DD-r2SCANH with spin-orbit coupling predicts that AgCuHgZnI₆ (space group C2) has a DD-r2SCANH minimum direct gap minus fundamental gap of 0.00 eV.

DD-r2SCANH with spin-orbit coupling predicts that GaO(OH) (space group R3m) has a DD-r2SCANH minimum direct gap minus fundamental gap of 0.14 eV.

DD-r2SCANH with spin-orbit coupling predicts that CuAlS₂ (space group Pna2₁) has a DD-r2SCANH minimum direct gap minus fundamental gap of 0.00 eV.

DD-r2SCANH gives Al₂(CN₂)₃ (space group R3̄c) a DD-r2SCANH minimum direct gap minus fundamental gap of 0.02 eV.

DD-r2SCANH with spin-orbit coupling predicts that chalcopyrite CuAlTe₂ has a DD-r2SCANH minimum direct gap minus fundamental gap of 0.02 eV.

DD-r2SCANH with spin-orbit coupling predicts that MgZn₇Pd₂O₁₀ (space group P4̄m2) has a DD-r2SCANH minimum direct gap minus fundamental gap of 0.61 eV.

DD-r2SCANH with spin-orbit coupling predicts that MgIn₃SnP₅ (space group P2₁) has a DD-r2SCANH minimum direct gap minus fundamental gap of 0.00 eV.

DD-r2SCANH with spin-orbit coupling gives YAl3N4 (space group P63mc) a DD-r2SCANH minimum direct gap minus fundamental gap of 0.21 eV.

DD-r2SCANH with spin-orbit coupling gives Ag₃Sn₅P₆ (space group I4̄3m) a DD-r2SCANH minimum direct gap minus fundamental gap of 0.03 eV.

DD-r2SCANH with spin-orbit coupling predicts that RbTaO₃ (space group Fd3̄m) has a DD-r2SCANH minimum direct gap minus fundamental gap of 0.12 eV.

DD-r2SCANH with spin-orbit coupling gives LaBeSbO₅ (space group C2/c) a DD-r2SCANH minimum direct gap minus fundamental gap of 0.23 eV.

DD-r2SCANH with spin-orbit coupling gives InAlSe₃ (space group Cmc2₁) a DD-r2SCANH minimum direct gap minus fundamental gap of 0.11 eV.

DD-r2SCANH with spin-orbit coupling predicts that ZnB₄Se₃ (space group P4̄3m) has a DD-r2SCANH minimum direct gap minus fundamental gap of 0.10 eV.